First-principles data

We ran GAM on Ga6P2AsSb3 (P3m1) (+1.2% uniaxial strain along [0001]) (remark: without LO-TO splitting) and found that its top optical phonon is 336 cm⁻¹. When LiAlS2 (P-3m1) is calculated with GGA-PBEsol, the bulk modulus is 66 GPa.